* Cd2BeSe3 (space group P3m1): PET-OMAD-S (machine-learned potential) E_form -0.55 eV atom⁻¹